{"formula": "Cd5MgS4Te2", "sg": "P3m1", "case": "Sb_Te (next to 4 Cd), 1 in 8", "xc": "r2SCAN", "lattice parameter along the a axis [Å]": 4.289, "cell length c [Å]": 21.12, "average distance from the impurity site to the 4 nearest atoms [Å]": 2.748, "volume change per atom [%]": -0.255}
{"formula": "Zr-Ir-Ga compound ZrIrGa5", "sg": "P4/mmm", "case": "Li_Ga (12-fold site), 1 in 20", "xc": "SevenNet-l3i5 (machine-learned potential)", "remark": "doubtful: it relaxed to a cell whose proportions differ from the given one's by over 8%", "substitution energy [eV]": -0.51}